Calculated properties

bare (0001)-oriented slab of hexagonal La2O3, surface O atom (bonded to H and 3 La; 0.4 Å above the adsorbate-free surface's top heavy atom) beside reacted acetylacetone (enol) (split into C5H7O2 (on La) and H (on O)), areal coverage of 0.83 per square nanometer by HSE06 ΔSCF on r2SCAN+rVV10 geometries (remark: its lab check passed, but had no case like this; other products may be lower; a little less sure, as it converged slowly) → O 1s BE (vs. E_vac of the adsorbate-free surface, one-point calibration to experiment) 535.84 eV